r²SCAN predicts that Rh3Si4 in Pnma has a volume of 14 Å³ per atom.
HSE06 gives Ba2UNpO6 in P-1 a sizes of the largest moments within atomic spheres (Np) of 2.62 μB and a sizes of the largest moments within atomic spheres (U) of 1.66 μB.
r²SCAN predicts that TaNb4V in P4/mmm has a states at Fermi level with spin-orbit coupling of 1.23 per eV per atom and a cohesive energy with spin-orbit coupling of 6.24 eV/atom.
r²SCAN gives the 193Ir Mössbauer spectrum of IrPdGe2 in Pmn21 an isomer shift against Ir metal (Ir) of -0.59 mm/s.